Calculated properties

| compound | space group | functional | result |
|---|---|---|---|
| BaSrHfTiO6 | #25 | GGA-PBEsol | theoretical density 6.865 g cm⁻³; mean nearest-neighbor separation 2.104 Å; a-axis length 5.672 Å; lattice constant b 5.677 Å; c-axis lattice parameter 4.111 Å; average distance from Ti to its 6 nearest neighbors 1.991 Å |
| Cs2Pb2Br3Cl3 | #69 | r²SCAN | theoretical density 4.360 g cm⁻³; mean nearest-neighbor separation 3.119 Å; a-axis length 11.32 Å; lattice constant b 11.62 Å; c-axis lattice parameter 11.89 Å; average distance from Br to its 2 nearest neighbors 2.972 Å |
| Sc2InGa3Al6P12 | #1 | LDA | theoretical density 3.112 g cm⁻³; mean nearest-neighbor separation 2.361 Å; a-axis length 7.478 Å; lattice constant b 7.832 Å; c-axis lattice parameter 10.03 Å; average distance from In to its 4 nearest neighbors 2.496 Å |
| L10 CuNi | #123 | GGA-PBEsol | theoretical density 9.416 g cm⁻³; mean nearest-neighbor separation 2.465 Å; average distance from Ni to its 12 nearest neighbors 2.480 Å; average distance from Cu to its 12 nearest neighbors 2.480 Å |
| Ga3As2N | #36 | GGA-PBEsol | theoretical density 5.719 g cm⁻³; mean nearest-neighbor separation 2.130 Å; a-axis length 11.18 Å; lattice constant b 6.402 Å; c-axis lattice parameter 6.055 Å; average distance from N to its 4 nearest neighbors 1.985 Å |
| Mg2AlIn | P2/m | GGA-PBEsol | theoretical density 3.742 g cm⁻³; mean nearest-neighbor separation 3.022 Å; average distance from Al to its 12 nearest neighbors 3.106 Å; average distance from In to its 12 nearest neighbors 3.106 Å |
| InGa3Sb4 | #215 | GGA-PBE | theoretical density 5.324 g cm⁻³; mean nearest-neighbor separation 2.725 Å; a-axis length 6.324 Å; average distance from In to its 4 nearest neighbors 2.826 Å; average distance from Ga to its 4 nearest neighbors 2.711 Å |
| Al4P3Sb | Cm | GGA-PBE | theoretical density 2.923 g cm⁻³; mean nearest-neighbor separation 2.415 Å; a-axis length 13.32 Å; lattice constant b 4.016 Å; c-axis lattice parameter 6.960 Å; cell angle beta (conventional cell) 100.0 degrees |